1. S at the Rh(111)/TiN(111) coincidence interface with N-terminated TiN, 1 solute per 1.00 nm², 16:13 surface unit cell match, twist angle 13.9°, TiN strain -0.4% and -0.4%: GGA-PBEsol (remark: the same calculation in r2SCAN missed its lab check; an idealized interface, with no sites tried inside the TiN) ΔW_sep per solute atom (Rice-Wang), solute on the TiN fracture surface, negative for embrittlement -0.30 eV
2. amorphous TiO2 with 4.1 OH per 100 Å² of surface, reaction C2H3O2* + H2 → AcOH + H* at a full inhibitor layer of acetic acid (bound by AcOH + OH* → C2H3O2* + H2O; 4.1 per nm²), A = 1.46 nm², P = 10 Pa: transition-state theory on ωB97M-V//r²SCAN+rVV10 (remark: r2SCAN+rVV10 missed its lab check on layers' densities and losses; a higher saddle may lie on the way; one patch of a glass that a learned potential made) Arrhenius activation energy of the reaction from the adsorbed state at 250 °C 1.90 eV, log10 of the surface reaction rate constant relative to the adsorbed state, k in s⁻¹, T = 250 °C -6.8, log k_b (base 10, backward reaction, s⁻¹) at 250 °C 7.7, base-10 logarithm of the reactive sticking coefficient, 250 °C -19.8
3. amorphous InGaZnO4, O atom (bonded to 1 In, 1 Ga and 1 Zn; 2.52 Å from the defect) at interstitial H (charge +1; as a hydroxyl; nearest metals Ga at 2.4 Å, Zn at 2.5 Å, Zn at 2.7 Å, Zn at 2.8 Å and Ga at 2.9 Å): r²SCAN (remark: such values missed their lab check; a learned potential made the glass; includes a lasting rearrangement of the glass) nuclear quadrupole coupling constant C_Q of ¹⁷O 5.35 MHz, quadrupolar asymmetry parameter η_Q 0.23
4. c-BN, B-site P (P_B), charge state +1, 1 unpaired electron: GGA-PBEsol on-site IFC of P (softest axis) 29.9 eV/Å², intermediate principal on-site spring constant k_mid of phosphorus 52.8 eV/Å², on-site IFC of P (stiffest axis) 52.8 eV/Å²
5. the second intermediate in the aqueous cleavage of the Si-Ge bond of SiH(SiH3)2-GeH3 (a cluster model of SiGe) by water, 3 further explicit waters, in pure water, direct path with no adduct; at this point: with the bond broken and a new group on the center: ωB97M-V/SMD//B3LYP-D4 intrinsic atomic orbital partial charge on the central silicon atom 0.66 e, intrinsic atomic orbital (IAO) charge of the departing germanium -0.33 e, Wiberg bond order (WBO) of the new silicon–oxygen bond 0.72
6. SiMe3Cl adsorbed on amorphous SiO2 with 4.1 OH per nm², 0.69 intact molecules per nm²: RPBE-D3//r²SCAN+rVV10 (remark: the same calculation in r2SCAN+rVV10 missed its lab check; one small patch, and a learned potential made the glass; the surface is metastable, as it has a lower form) binding energy to the surface (negative if bound) -0.84 eV
7. wurtzite GaN in P63mc, Mn-vacancy pair (Mn_Ga–V_Ga), total magnetic moment 3 μB for q = -2 and 4 μB for q = -3: DD-r²SCAN (-3/-2) level relative to the valence band maximum 2.45 eV, (-3/-2) level's depth below the conduction band minimum 1.24 eV
8. reaction W(N(CH3)2)2* → W(CH3NCH2)(N(CH3)2)* + H* on W(110): RPBE//rev-vdW-DF2 (remark: this method puts whole depositions too far uphill) reaction energy relative to isolated adsorbed species, without coadsorbate interactions -0.54 eV
9. antiparallel bilayer of GaS in AbbA BaaB stacking, stacking sequence read from the bottom up, capital letters denote anions: rev-vdW-DF2 (remark: not checked against measurements) VB edge position relative to E_vac on the upper side -6.154 eV, conduction band minimum relative to the top vacuum level -4.094 eV
10. bare TiN(100), reaction [C4H9O3P]H* + Mo(NtBu)2(NMe2)2 → [C4H9O3P]Mo(NtBu)2(NMe2)* + HNMe2 (Mo(NtBu)2(NMe2)2 = bis(tert-butylimido)bis(dimethylamido)molybdenum) at a full inhibitor layer of butylphosphonic acid (bound by BuPO3H2 → PC4H10O3* + ½ H2; 5.6 per nm²), less one molecule per cell,, 1.78 nm² cell, gas at 10 Pa: transition-state theory on optB88-vdW//r²SCAN+rVV10 (remark: not checked against measurements; from a constrained structure, not a true saddle; with estimated vibrations) Arrhenius activation energy of the reaction from the adsorbed state at 250 °C 4.53 eV, log10 of the surface reaction rate constant relative to the adsorbed state, k in s⁻¹, T = 250 °C -35.0, base-10 logarithm of the reactive sticking coefficient, 250 °C -45.6
11. H-terminated Ge(111) (one H per surface Ge atom), etch step (*Ge)3GeH + H2O(g) + H2O(g) → (*Ge)3Ge(OH) + H2(g) + H2O(g) (H2O replacing H, with a second H2O as the proton's relay), cell area 1.25 nm²: RPBE//r²SCAN+rVV10 (remark: r2SCAN+rVV10 missed its lab check on barriers) barrier height ΔE‡ above the adsorbed pre-reaction complex 1.70 eV, transition-state energy minus the sum of the isolated reactant energies 1.73 eV, activation energy of the reverse reaction starting from the adsorbed products 1.72 eV, effective barrier (largest energy rise from an earlier to a later state along the pathway, including desorption) 1.73 eV
12. Ruddlesden-Popper Sr3Ti2O7, (001) film at +3% biaxial strain, space group Cmc21, the ideal Ruddlesden-Popper cell's axes a ≤ b: r²SCAN+rVV10 (remark: not checked against measurements) site-averaged Ti polar displacement δ_a 0.110 Å, mean Ti polar displacement ⟨u_b⟩ 0.110 Å, mean Ti polar displacement ⟨u_c⟩ 0.000 Å
13. α-In2Se3/α-In2Se3 bilayer (top layer fourfold side down, bottom layer fourfold side up) undergoing interlayer translation from AcBbA BcCaB to AcBbA CaAbC, strain: -2% biaxial, stacking order: bottom → top, anions: uppercase: LDA (remark: not checked against measurements; a layer's own planes slip at some shifts, so it may keep its form only by symmetry) γ_DW (shear, Frenkel-Kontorova) 0.664 eV/nm, tensile DW energy (FK model) 1.232 eV/nm, width of a tensile domain wall in the Frenkel–Kontorova model 6.79 nm
14. an isolated pair of neutral C and Xe atoms, lowest electronic state found, head-on collision, by centre-of-mass energy: scalar-relativistic Hartree-Fock (remark: not checked against measurements) distance of closest approach at 1 eV 2.206 Å, distance of closest approach at 3 eV 1.825 Å, distance of closest approach at 10 eV 1.488 Å, distance of closest approach at 30 eV 1.221 Å, distance of closest approach at 100 eV 0.929 Å, distance of closest approach at 300 eV 0.667 Å
15. Si(100)-(2×1):H with one H bonded to each Si of every dimer, band of the symmetric C-H stretch of CH2 bonded to two C (mixed with the symmetric C-H stretch of CH2 bonded to C and Si; one mode per cell) at the reacting site after the step Si-H* + Si(nPr)(OMe)3 → Si-Si(nPr)(OMe)2* + MeOH, 1.2 nm² surface cell: GGA-PBEsol (remark: the product may have lower forms) harmonic vibrational wavenumber ν̃ 2899 1/cm
16. non-crystalline In–Ga–Zn oxide with [In]:[Ga]:[Zn] = 10:1:1, hydroxyl's O at interstitial H (charge +1): r²SCAN with a full core hole (remark: such values missed their lab check; a learned potential made the glass; some sites aren't minima in HSE06; some sites include a lasting rearrangement of the glass) spectral centroid E_c of the O K-edge absorption over 528–548 eV at 1 eV broadening, calibrated using the measured ZnO peak and averaged over the 4 sites with 2 In + 1 Zn coordination 539.19 eV, intensity-weighted mean energy of O K-edge absorption in the 528–548 eV range, averaged over the 7 sites where the absorber bonds to 3 In, with spectra broadened by 1 eV and calibrated to the measured peak of ZnO 539.22 eV, chemical shift of the O K-edge NEXAFS onset from the same atom's defect-free value, mean across 15 sites 2.06 eV, change in onset energy of an atom's O K-edge absorption on introducing the defect, lowest of 15 sites 1.07 eV, defect-induced shift of the O K-edge XAS onset for the same atom (highest of 15 sites) 2.41 eV, variability (1 SD) of the O K-edge absorption threshold shift across 15 sites 0.36 eV